crystal; space group; method; atomic volume [Å3/atom]
tetragonal V4Ir6AlIn; I4/mmm, No. 139; DFT-PBEsol; 14.0